First-principles data

| compound | symmetry | method | E_form [eV/atom] |
|---|---|---|---|
| Mg2SiSe4 | I-4 | r2SCAN meta-GGA | -1.0 |
| Cs2BH4 | P21/m | r2SCAN+rVV10 | -0.4 |
| BaThV2O8 | I-4m2 | r2SCAN meta-GGA | -3.2 |
| ZrGeTe | P4/nmm | r2SCAN+rVV10 | -0.9 |